According to r²SCAN+rVV10, the (1-11) surface of BaAg2GeSeS3 (P1, No. 1) (top layer 2 S, then BaAg2Ge, from the bulk band edges) has an ionization potential (IP) of 4.83 eV.

According to r²SCAN with HSE06 band edges, N on O's site in beta-Ca2SiO4 (P21/c) (site 4e at 0.33 0.75 0.31) has a number of unpaired electrons (q = +2) of 1, a number of unpaired electrons (q = +1) of 0.00, a number of unpaired electrons (q = 0) of 1 and a number of unpaired electrons (q = -1) of 0.00.

At the DFT (r2SCAN) level, a B-on-N antisite defect adjacent to a vacancy on the N sublattice in hexagonal boron nitride shows a donor level (+/0) above Ev of 1.55 eV.

At the r²SCAN with HSE06 band edges level, a K dopant on a Ba site in BaZn(BO3)F (P-6, No. 174) (remark: further charges may be stable) shows an acceptor level (0/-) above Ev of 1.20 eV and an acceptor level (0/-) below Ec of 4.28 eV.

At the DFT (r2SCAN) level, the (010) surface of YNiGaGe2 (Cmmm) (ending in GaGe over Ni) shows a work function φ of 4.61 eV.

At the hybrid DFT (HSE06) level, a B dopant on a Si site adjacent to a F dopant on an O site in zircon-type hafnium silicate shows a binding energy ((B_Si-F_O) (q = +1) formed from B_Si (q = 0) + F_O (q = +1), isolated defects minus complex) of 0.91 eV and a binding energy ((B_Si-F_O) (q = 0) formed from B_Si (q = -1) + F_O (q = +1), isolated defects minus complex) of 1.70 eV.

According to r²SCAN with HSE06 band edges, a Cl dopant on an O site in La4Zr3O12 (P1, No. 1) (Wyckoff site 1a, x = 0.66, y = 0.49, z = 0.18) has a number of unpaired electrons (q = +1) of 0.00, a number of unpaired electrons (q = 0) of 1 and a number of unpaired electrons (q = -1) of 0.00.

At the DFT (r2SCAN) level, the (010) surface of Mn6N (C2/m) (ending in 2 Mn over 2 Mn) shows a work function φ of 3.58 eV.

At the r²SCAN with HSE06 band edges level, Ge on Si's site in GeSi3O8 (P3221) (site 6c at 0.23 0.5 0.68, in the growth that favours it most) (remark: further charges may be stable) shows an energy of formation for net charge 0 with the electron chemical potential at the VBM of 0.40 eV.

At the DFT (r2SCAN) level, the (10-11) surface of hexagonal nickel(II) telluride (top layer half a plane of Ni, then Te) shows a work function φ of 4.71 eV.

According to hybrid DFT (HSE06), interstitial H in K2HfH6 (P-62m) has a transition level (+/-) above Ev of 2.92 eV and a transition level (+/-) below Ec of 1.97 eV.

According to DFT (r2SCAN), a neutral vacancy on the Ti sublattice in Ti2GeSi (P2_1/m, No. 11) (in the titanium-rich limit, 2e position at fractional coordinates 0.36, 0.25, 0.69) has a formation enthalpy of 2.76 eV.

According to hybrid DFT (HSE06), a B dopant on a Si site adjacent to a F dopant on an O site in low quartz (silica) has a net spin moment at charge 0 of 0 μ_B.

According to hybrid DFT (HSE06), the (10-11) surface of LuCuO2 (P6_3/mmc, No. 194) (top layer half a plane of Lu, then O, from the bulk band edges) has an ionization potential (IP) of 3.95 eV.

At the hybrid DFT (HSE06) level, the (11-20) surface of Ge8Te7Se (R3m, No. 160) (top layer Ge, then Ge2Te4, from the bulk band edges) shows an electron affinity of 4.10 eV.

At the hybrid DFT (HSE06) level, a hafnium–oxygen divacancy in m-hafnium oxide (remark: the host may rearrange around v_Hf–v_O(+2); a lower state of v_Hf–v_O(+2) may be missing; shallow levels aren't counted) shows a most positive stable net charge of 2 e.

At the r²SCAN+rVV10 on a learned potential's paths level, Li vacancy diffusion in NaLiCdBr4 (Imma, No. 74) (ion charge: 1, path: the easiest) shows an activation energy for migration of 0.20 eV.

According to DFT (r2SCAN), Sn on Si's site next to interstitial Cr in diamond cubic Si (Fd-3m) has a binding energy ((Sn_Si-Cr_i) (q = +1) formed from Sn_Si (q = 0) + Cr_i (q = +1), isolated defects minus complex) of 0.04 eV.

According to DFT (r2SCAN), the (010) surface of Fe5Ga3 (Cmmm, No. 65) (top layer half a plane of Ga, then Fe3Ga) has a work function φ of 4.28 eV.

According to DFT (r2SCAN), the (101) surface of ErIrSi (Pnma, No. 62) (top layer Er2Si, then Ir) has a γ_surf of 1.45 J m⁻².

According to r²SCAN with HSE06 band edges, interstitial Ta in orthorhombic tantalum(V) nitride (remark: further charges may be stable) has a number of unpaired electrons (q = +5) of 0.00, a number of unpaired electrons (q = +4) of 1, a number of unpaired electrons (q = +3) of 0.00 and a number of unpaired electrons (q = +1) of 0.00.

At the DFT (r2SCAN) level, the (100) surface of forsterite (magnesium orthosilicate) (top layer Mg, then 2 O, from the bulk band edges) shows an ionization potential (IP) of 5.88 eV.

According to DFT (r2SCAN), He interstitial migration in WC-type tantalum nitride (P-6m2, No. 187) has a migration barrier height along [0 0 1] of 1.13 eV and a migration barrier ΔEm in all three dimensions (upper limit) of 2.53 eV.

At the DD-RSH-CAM level, a vacancy on the Ag sublattice in AGGS (AgGaGeS4) (I-4, No. 82) (remark: further charges may be stable) shows a transition level (+/-) above Ev of 0.57 eV and a transition level (+/-) below Ec of 3.16 eV.

According to r²SCAN+rVV10, the (010) surface of Ge5Te4S (Imm2, No. 44) (top layer GeTe, then Te) has a shift of the outer Te atoms toward the vacuum, relative to the slab midplane of 0.08 angstrom and a shift of the outer Ge atoms toward the vacuum, relative to the slab midplane of -0.12 angstrom.

According to DFT (r2SCAN), a neutral vacancy on the Nb sublattice in B1 niobium carbide (Nb-rich growth conditions) has a ΔEf without atomic relaxation of 4.89 eV and a change in net magnetisation of 0.0 μ_B.

At the DFT (r2SCAN) level, the (10-11) surface of BaPd3Cu2 (P6/mmm, No. 191) (top layer half a plane of Pd, then Cu) shows a shift of the outer Pd atoms toward the vacuum, relative to the slab midplane of -0.07 angstrom.

At the r²SCAN with HSE06 band edges level, a vacancy on the O sublattice in Ca2ZnO3 (Cmc2_1, No. 36) (Wyckoff site 4a, x = 0, y = 0.37, z = 0.05) (remark: further charges may be stable) shows a double donor level (2+/+) above Ev of 2.45 eV, a double donor level (2+/+) below Ec of 1.62 eV, a donor level (+/0) above Ev of 2.47 eV and a donor level (+/0) below Ec of 1.60 eV.

According to DFT (r2SCAN), a statistically disordered mixed crystal of ZnGexSi1−xP2 (x = 0.5) (I-42d, No. 122) has an average Ge–P bond length of 2.33 angstrom and an average Si–P bond length of 2.26 angstrom.

According to DFT (r2SCAN), the (110) surface of YAgW2O8 (C2/m, No. 12) (top layer O, then O and YAgO2, from the bulk band edges) has an ionization potential (IP) of 6.60 eV.

According to r²SCAN+rVV10 with HSE06 band edges, a Sn dopant on a Sb site in Ba4TiSb4 (P4_2/nmc, No. 137) (growth conditions giving the lowest defect formation energy) has an energy of formation for net charge +3 with the electron chemical potential at the VBM of 1.47 eV, an energy of formation for net charge +2 with the electron chemical potential at the VBM of 1.44 eV, an energy of formation for net charge +1 with the electron chemical potential at the VBM of 1.20 eV, an energy of formation for net charge 0 with the electron chemical potential at the VBM of 1.38 eV and an energy of formation for net charge -1 with the electron chemical potential at the VBM of 2.03 eV.

At the r²SCAN+rVV10 with HSE06 band edges level, an I dopant on a Te site in TlAgTe (Pnma, No. 62) (growth conditions giving the lowest defect formation energy) shows an energy of formation for net charge +1 with the electron chemical potential at the VBM of 0.17 eV and an energy of formation for net charge 0 with the electron chemical potential at the VBM of 1.26 eV.